Calculated properties

Experimentally, unstrained PbS (rocksalt, Fm-3m) has a smallest direct gap of 0.41 eV (300 K, direct). galena (PbS) [Fm-3m] (+3% biaxial strain in the (001) plane) was studied in GW (G0W0 from PBE), where its computed minimum direct band gap equals 0.955 eV. m-lanthanum niobate was studied in DFT-PBEsol, where its ΔEf equals -3.26 eV/atom. Measurements on BN (F-43m) find an electron mobility of 200 cm²/(V s) (cubic, 300 K) and a hole mobility of 500 cm²/(V s) (cubic, 300 K, p-type, acceptor concentration 5e18 cm-3). Within PBEsol on HSE06 bands + SOC, BN [F-43m] is found to have a 300 K electron mobility averaged over x, y and z of 1141 cm²/(V s), a mean mobility of electrons parallel to the strained plane at room temperature of 1141 cm²/(V s), a μe,⊥(300 K) along the strain-plane normal of 1141 cm²/(V s), a Tr(μh)/3 at room temperature of 345.0 cm²/(V s), a mean in-plane hole mobility at room temperature (plane of strain) of 345.0 cm²/(V s) and an out-of-plane hole mobility at room temperature (normal to the strain plane) of 345.0 cm²/(V s). Within DFT-PBEsol, β-cobalt aluminide is found to have a volume per atom of 11.2 Å3/atom.